Crystal	Symmetry	Functional	Wavelength of the dip in reflectivity [nm]	dip reflectance [%]
ScTeSe	Cmcm, no. 63	r2SCAN+rVV10	410	31
Ti4CuC2	Cmcm, no. 63	r²SCAN	570	41
SrAgZn2Ge	Imm2, no. 44	r²SCAN	500	49
HfNbSe4	P2/m, no. 10	r2SCAN+rVV10	420	22
Sc6Cu5Si	Cmmm	r²SCAN	440	36
Hf4C2S	R-3m	r²SCAN	460	34
TaIr2Pd	P4/mmm	r²SCAN	700	53
MnS2	Pnnm, no. 58	r²SCAN	700	37
HfRhPtIn	F-43m, no. 216	r²SCAN	600	29
HfTi4Al	Cmmm, no. 65	r²SCAN	470	52
Ba2TaOS3	Immm	r²SCAN	750	12
YZr4Ru5	P4/mmm, no. 123	r²SCAN	480	46